First-principles data

| Crystal | Symmetry | System | Functional | Remark | Magnetic moment [μB per atom] |
|---|---|---|---|---|---|
| MgHoSn intermetallic | I4/mmm | - | r2SCAN | - | 1.3 |
| Ni2Cu intermetallic | C2/c | (001) facet, d_slab = 4.0 Å | HSEsol | doubtful: the cells may be in different spin or electronic states, so their differences needn't come from the stated change | 0.7 |